Compound; System; Functional; Remark; Log10 of an upper bound on the high-pressure rate constant in s⁻¹ (200 °C); Log10 of an upper bound on the high-pressure rate constant in s⁻¹ (300 °C); Log10 of an upper bound on the high-pressure rate constant in s⁻¹ (400 °C)
gas-phase reaction ScCp2(SH) → ScCp2 + SH; -; a collision-limit estimate on ωB97M-V//PBE0-D3(BJ); not checked against measurements; -22.7; -15.6; -10.6
gas-phase reaction SnMe3(NEt2) → SnMe3 + NEt2; -; a collision-limit estimate on r²SCAN-D4//PBE0-D3(BJ); not checked against measurements; -6.2; -1.7; 1.4
gas-phase reaction Ti(C5Me5)(OEt)3 → Ti(C5Me5)(OEt)2 + OEt; -; a collision-limit estimate on PBE0-D3(BJ); not checked against measurements; -16.8; -10.2; -5.6
gas-phase reaction TeH(OH) → TeH + OH; -; a collision-limit estimate on CCSD(T)//PBE0-D3(BJ); "not checked against measurements; spin-orbit coupling is treated only roughly"; -10.8; -6.0; -2.7
gas-phase reaction [Mg(acac)2]2 → 2 Mg(acac)2; acac: acetylacetonato; a collision-limit estimate on PBE0-D3(BJ); not checked against measurements; 6.4; 8.7; 10.3
the gas-phase reaction SbCl2(NMe2) → SbCl2 + NMe2; -; a collision-limit estimate on ωB97M-V//PBE0-D3(BJ); not checked against measurements; -6.3; -1.9; 1.2
gas-phase reaction CoCl2(C2H4) → CoCl2 + C2H4; -; a collision-limit estimate on PBE0-D3(BJ); not checked against measurements; 9.8; 10.9; 11.6
the gas-phase reaction Se(NMe2) → Se + NMe2; -; a collision-limit estimate on ωB97M-V//PBE0-D3(BJ); not checked against measurements; -9.7; -5.1; -1.9
gas-phase reaction SbF3 → SbF2 + F; -; a collision-limit estimate on CCSD(T)//PBE0-D3(BJ); not checked against measurements; -35.8; -26.5; -20.0
gas-phase reaction BMe2(CH2SiMe3) → BMe2 + CH2SiMe3; -; a collision-limit estimate on r²SCAN-D4//PBE0-D3(BJ); not checked against measurements; -24.5; -16.6; -11.1
gas-phase reaction W(CO)5(SMe2) → W(CO)5 + Me2S; -; a collision-limit estimate on ωB97M(2)//PBE0-D3(BJ); not checked against measurements; 0.1; 3.4; 5.6
gas-phase reaction Hf(OMe)3(OEt) → Hf(OMe)2(OEt) + OMe; -; a collision-limit estimate on CCSD(T)//PBE0-D3(BJ); not checked against measurements; -34.9; -25.3; -18.5